Task: estimate the r2SCAN+rVV10 result for tetragonal Mg₄MnTe₄Se in I4̄.
Answer: me* (∥ ab) 1.3 m₀ and effective mass of electrons along the crystallographic c axis 1.7 m₀